First-principles data

## HfTa3C4 (space group P-43m)
MS2 results
remark: doubtful: it includes the strain energy of another functional's geometry
formation energy referenced to the F-43m phases of HfC and TaC: -22.50 meV atom⁻¹